BeHg2S3 (Imm2) was studied in PET-OMat-S (machine-learned potential), where its B_0 equals 59 GPa.
Within DFT-r2SCAN, Zn₃CdSSe₂Te (P1, #1) is found to have a B_0 of 60 GPa.
InGa₄AlSb₆ (P3m1, #156) was studied in PET-MAD-S 1.6 (machine-learned potential), where its B_0 equals 48 GPa.
Within DFT-PBEsol, YScIn6 (P4/mmm) is found to have a B_0 of 65 GPa.
MnPb4 (Im-3m) was studied in DFT-HSE06, where its B_0 equals 40 GPa.
Na3ScP2O8 (C2/m) was studied in SevenNet-0+D3(BJ) (machine-learned potential), where its B_0 equals 75 GPa.
BaSrAg₂S₂Se (Cm, #8) was studied in PET-OMat-S (machine-learned potential), where its B_0 equals 40 GPa.
Within DFT-PBEsol, BeMn₃S₄ (Cm, #8) is found to have a B_0 of 60 GPa.
Within PET-OMAD-S+D3(BJ) (machine-learned potential), Al₂S₂Se (Imm2, #44) is found to have a B_0 of 40 GPa.
Within SevenNet-0+D3(BJ) (machine-learned potential), Rb₂La₂SSe₃ (P3m1, #156) is found to have a B_0 of 36 GPa.
Within DFT-PBEsol, Ba2NF (R-3m) is found to have a B_0 of 53 GPa.
Within DFT-PBEsol, AlNiCu₂ (Pmm2, #25) is found to have a B_0 of 167 GPa.